Computed values

Si₂C₃ (space group C2/m, no. 12), (001)-oriented surface, 8.4 Å film
functional: DFT-LDA
work function: 5.45 eV

RuIn₃ (space group P4₂/mnm, no. 136), (001)-oriented surface, 10.8 Å film
functional: r2SCAN meta-GGA
work function: 4.36 eV

Ti₃CN₂ (space group Immm, no. 71), (001)-oriented surface, 13.6 Å film
functional: WC
work function: 2.70 eV

rock-salt TiN (space group Fm-3m), (001) surface, 6.3 Å film
functional: DFT (PBE)
work function: 2.66 eV
measured: TiN (Fm-3m): work function = 4.7 eV

c-BAs, (110)-oriented surface, 5.1 Å film
functional: DFT (PBEsol)
work function: 5.51 eV

TaW (space group Cmmm, no. 65), (100)-oriented surface, 6.5 Å film
functional: vdW-DF
work function: 3.45 eV

beta-Co, (001)-oriented surface, 8.7 Å film
functional: vdW-DF-cx
work function: 4.48 eV
measured: Co (fcc, Fm-3m): work function = 5 eV

Ni₂InSb (space group Pmn2₁, no. 31), (100)-oriented surface, 3.8 Å film
functional: DFT (PBEsol)
work function: 4.33 eV

HfZr₂N₃ (space group I4/mmm, no. 139), (110)-oriented surface, 6.9 Å film
functional: DFT-LDA
work function: 2.46 eV

LaNiBN (space group P4/nmm, no. 129), (100)-oriented surface, 5.6 Å film
functional: r2SCAN meta-GGA
work function: 2.82 eV

D019 Ni₃Sn, (0001)-oriented surface, 4.2 Å film
functional: RPBE
work function: 4.47 eV

ordered In₀.₂₅Al₀.₇₅ (space group P6₃/mmc, no. 194), (0001)-oriented surface, 5.1 Å film
functional: DFT (PBE)
work function: 4.02 eV